Computed values

N-transfer step from adsorbed NHN to the Ru(0001) surface, NHN* → NH* + N* by optB88-vdW//rev-vdW-DF2 (remark: not checked against measurements) => energy of reaction with all species adsorbed separately -2.28 eV
reaction Rh(C2H4)2(Cp)* → Rh(C2H4)(Cp)* + C2H4* on Si-terminated MnP-type RhSi(011) (axes b < a < c) by optB88-vdW//rev-vdW-DF2 (remark: this method puts whole depositions too far uphill) => energy of reaction with all species adsorbed separately -1.64 eV
reaction step from IrCl(CO)3* and BH2* to Ir(CO)3* and BH2Cl* on the Ir(111) facet by RPBE//rev-vdW-DF2 (remark: this method puts whole depositions too far uphill) => energy of reaction with all species adsorbed separately -0.36 eV
Si(100)-(2×1), with one I on each dimer atom, etch step (*Si)2(*SiI)SiI + I(g) → (*Si)2SiI2 + *SiI• (I• breaking the Si-Si dimer bond), 1.18 nm² cell by rev-vdW-DF2//r2SCAN+rVV10 (remark: not checked against measurements; a ligand bridges two atoms, which the equation doesn't show; includes the strain of a crowded layer; its electronic state is in doubt; without the halogen atom's spin-orbit coupling) => reaction energy with the separated reactants as the zero of energy 0.72 eV
adsorbate-free α-Al2O3(0001), ligand transfer O* + Hhfac → O-H* + hfac*, which hands hfac to a top Al atom (originally bonded to 3 O), 1.37 nm² supercell by RPBE//r2SCAN+rVV10 (remark: not checked against measurements) => reaction energy with the separated reactants as the zero of energy -0.45 eV, reaction energy (from the separated reactants to the product, in the surface's lowest form found) -1.60 eV
the reaction Co(CH3NC(CH3)NCH2)* → Co* + CH3NC(CH3)NCH2* on Al/Co-terminated CoAl(110) by rev-vdW-DF2 (remark: this method puts whole depositions too far uphill; the program warned about an electronic state) => energy of reaction with all species adsorbed separately 0.04 eV
H/O/TiN(111) with a full O layer on the next-layer N sites and an H:O ratio of 1:3, H sitting on O, reaction OH* + EtOH → OEt* + H2O (EtOH = ethanol), surface cell area 0.93 nm² by RPBE//r2SCAN+rVV10 (remark: not checked against measurements) => ΔE, separated reactants → adsorbed products -0.06 eV, overall energy change of reaction from isolated reactants to isolated products 0.13 eV, E_des of the gaseous product 0.20 eV
Mo(CH2CHCH2)* + O* → Mo(CH2CHCH)* + OH* on Mo(110) by optB88-vdW//rev-vdW-DF2 (remark: this method puts whole depositions too far uphill) => energy of reaction with all species adsorbed separately 0.88 eV
O atom transfer from adsorbed CFCCHC(CF2)O to the Al-terminated θ-CuAl2(001) surface, leaving CF2CCHCCF* by rev-vdW-DF2 (remark: not checked against measurements) => energy of reaction with all species adsorbed separately -1.12 eV
reaction Ti(N(CH3)2)3(Cp)* + H* → Ti(N(CH3)2)3* + CpH* on Al-terminated Al3Ti(110) by rev-vdW-DF2 (remark: this method puts whole depositions too far uphill) => energy of reaction with all species adsorbed separately -0.77 eV
surface reaction Hf(N(CH3)2)4(ads) → Hf(N(CH3)2)3(ads) + N(CH3)2(ads) on HfN(100) with mixed Hf/N termination by r2SCAN+rVV10//rev-vdW-DF2 (remark: this method puts whole depositions too far uphill; the program warned about an electronic state) => energy of reaction with all species adsorbed separately -0.30 eV
methylated a-SiO2 (SiOCH model) with 2.8 Si-CH3 and 1.4 OH per nm², reaction O-H* + Ru(EtCp)(dmpd) → O-Ru(EtCp)* + Hdmpd (Ru(EtCp)(dmpd) = (2,4-dimethylpentadienyl)(ethylcyclopentadienyl)ruthenium) at a full inhibitor layer of bis(dimethylamino)dimethylsilane (bound by SiMe2(NMe2)2 + H* → SiC4H12N* + C2H7N; 0.7 per nm²), surface cell area 1.45 nm² by ωB97M-V//r2SCAN+rVV10 (remark: not checked against measurements; one patch of a glass that a learned potential made; the slab may have a lower form) => ΔE, separated reactants → adsorbed products 0.23 eV, overall energy change of reaction from isolated reactants to isolated products 1.67 eV